Simulation summary

formula  space group  case  method  remark  result
PtPdSi2  No. 11  -  PBEsol  without LO-TO splitting  top zone-centre optical mode 394 1/cm
Ca2TiRuO6  No. 123  -  HSE06  -  net magnetic moment μ 0.20 μB per atom
cubic antiperovskite Ba3NSb  -  -  PET-OMat-S (machine-learned potential)  -  volume 34.4 Å^3/atom
YFe5  No. 191  -3% equibiaxial strain in (0001)  r²SCAN  -  average DOS within approximately ±0.2 eV of the Fermi level 0.666 states/eV per atom; spin polarization near the Fermi level -3.06 %; maximum spin magnetic moment on a single atom 2.453 μB